SevenNet-l3i5+D3(BJ) (machine-learned potential) run on bismuth oxyselenide (C2/c), (100) slab, slab thickness = 12.4 Å finished: surface energy = 0.49 J/m2
DFT (PBEsol) run on ScBaSi (P4/nmm) finished: formation energy = -0.51 eV/atom
PET-MAD-S 1.6 (machine-learned potential) run on germanium carbide (P-6m2), (11-20) slab, slab thickness = 6.4 Å finished: surface energy = 1.94 J/m2
DFT (r2SCAN) run on MnCu3LiSe4 (P-43m), neutral Vac_Li, 36-atom cell, chemical potentials of the pure elements finished: formation energy = 2.06 eV
DFT (PBEsol) run on Co6ScGe4Si2 (P6/mmm), (10-11) slab, slab thickness = 7.4 Å finished: density of states within about 0.2 eV of the Fermi level = 0.846 states/eV per atom
SevenNet-0 (machine-learned potential) run on La3Co (Pnma), (001) surface, 6.5 Å film finished: surface energy = 0.49 J/m2
r2SCAN+SOC run on Pd12Ti3Zr (P4/mmm), neutral Zr_Pd (site 1 of 5), 32-atom simulation cell finished: density of states within about 0.4 eV of the Fermi level = 0.433 states/eV per atom
hybrid DFT (HSE06) run on U2SbN2 (I4/mmm), neutral Vac_Sb, 25-atom simulation cell finished: net spin moment of the cell = 18 μB, largest spin moment on one atom = 1.469 μB
DFT (PBEsol) run on MnFe4Al3 (P4/mmm), (110) surface, 9.9 Å film finished: mean distance to the nearest neighbour = 2.397 Å, distance between the film's outermost nuclei = 8.655 Å, shortest distance between two atoms = 2.288 Å
r2SCAN+SOC run on Ga3Ni4Mg (R-3m), In_Ga (8-fold site), substituted fraction x = 1/12 finished: density of states within about 0.4 eV of the Fermi level = 0.474 states/eV per atom
DFT (PBEsol) run on Al2NiTi (P4/mmm) finished: lattice constant a = 2.825 Å, lattice constant c = 6.867 Å, density = 4.863 g/cm³, mean distance to the nearest neighbour = 2.558 Å, shortest distance between two atoms = 2.475 Å
DFT (PBEsol) run on Li6S2Se (I4/mmm) finished: elastic constant C13 = 20.63 GPa, elastic constant C33 = 79.12 GPa, elastic constant C44 = 31.40 GPa, longitudinal speed of sound in a polycrystal = 6.182 km/s, transverse speed of sound in a polycrystal = 3.800 km/s, elastic Debye temperature = 493.9 K
DFT (PBEsol) run on TaCrGe (P-62m), (10-10) surface, 5.8 Å film finished: density of states within about 0.2 eV of the Fermi level = 0.706 states/eV per atom, spin polarisation near the Fermi level = -17.03 %, largest spin moment on one atom = 1.978 μB
TM run on In2PSb (P-3m1), (10-10) slab, slab thickness = 6.9 Å (remark: doubtful) finished: density of states within about 0.2 eV of the Fermi level = 0.323 states/eV per atom
HISS run on GaZnCuY3Mg3 (P3), neutral Vac_Mg, 27-atom simulation cell finished: density of states within about 0.4 eV of the Fermi level = 0.562 states/eV per atom
PET-OMat-S (machine-learned potential) run on CoTbC (P42/mmc), neutral Vac_Co, 24-atom cell, chemical potentials of the pure elements finished: formation energy = 2.50 eV
optB86b-vdW run on Al2BP2As (I-4m2), (100) slab, slab thickness = 7.3 Å (remark: doubtful: it includes the strain energy of another functional's geometry) finished: surface energy = 0.95 J/m2
DFT (r2SCAN) run on K2TlCl3 (Immm), (001) surface, 13.3 Å film finished: ionization potential = 5.17 eV
HISS run on CoZr2Ge (P21/m), (100) slab, slab thickness = 10.1 Å finished: work function = 3.46 eV
DFT (r2SCAN) run on LaIrAl3 (I4mm), (100) surface, 10.7 Å film finished: mean distance to the nearest neighbour = 2.608 Å, distance between the film's outermost nuclei = 8.955 Å, shortest distance between two atoms = 2.420 Å
hybrid DFT (HSE06) run on Pt5Rh (P4/mmm), (110) slab, slab thickness = 3.9 Å finished: work function = 5.78 eV
hybrid DFT (HSE06) run on Ga2Ni5Fe (I4/mmm), (100) slab, slab thickness = 9.2 Å finished: magnetic moment = 0.74 μB/atom
r2SCAN+D3(BJ)-ATM run on Ga5As4Sb (I-4), (100) slab, slab thickness = 13.6 Å finished: calculated smallest direct gap = 1.275 eV
DFT (r2SCAN) run on Al11PdLa (C2/m) finished: lattice constant a = 5.220 Å, lattice constant b = 12.78 Å, lattice constant c = 7.197 Å